DFT results

Compound & System & Theory & Remark & Thermodynamic energy threshold E_thr at 0 K [eV] \\
\hline
ion-pair production in the gas phase (e + InH3(AsH3) → AsH3⁺ + InH3⁻ + e) & - & CCSD(T)//ωB97X-D3(BJ) & not checked against measurements & 9.44 \\
gas-phase ion-pair formation e⁻ + Ir(acac)(C4H6) → Ir(C4H6)⁺ + acac⁻ + e⁻ & acac: acetylacetonato, ligand: butadiene & B2GP-PLYP-D3(BJ)//ωB97X-D3(BJ) & not checked against measurements & 8.78 \\
dissociative ionization of gaseous GeH(SiH3) to GeH⁺ + SiH3 + 2e⁻ by electron impact & - & PBE0-D3(BJ)//ωB97X-D3(BJ) & not checked against measurements & 10.25 \\
gas-phase dissociative electron attachment e⁻ + MoO2Cl(NEtMe) → MoO2Cl⁻ + NEtMe & - & B2GP-PLYP-D3(BJ)//ωB97X-D3(BJ) & not checked against measurements; a ground state's spin is unsure & 1.62 \\
the gas-phase dissociative ionization e⁻ + InF(OH) → In(OH) + F⁺ + 2 e⁻ & - & PBE0-D3(BJ)//ωB97X-D3(BJ) & not checked against measurements & 20.26 \\
dissociative electron capture by gaseous FeS2 to give FeS⁻ and atomic sulfur & - & CCSD(T)//ωB97X-D3(BJ) & not checked against measurements; a ground state's spin is unsure & 0.92 \\
the gas-phase dissociative ionization e⁻ + AlHMeCl → AlHMe + Cl⁺ + 2 e⁻ & - & CCSD(T)//ωB97X-D3(BJ) & not checked against measurements & 18.11 \\
gas-phase dissociative electron attachment e⁻ + Ir(C5Me5)(cod) → Ir(cod)⁻ + C5Me5 & cod: 1,5-cyclooctadiene & B2GP-PLYP-D3(BJ)//ωB97X-D3(BJ) & not checked against measurements & 5.03 \\